According to HSE06@PBE, ordered Hf0.75Zr0.25Se2 (space group Pmm2) has a theoretical minimum direct energy gap of 1.144 eV.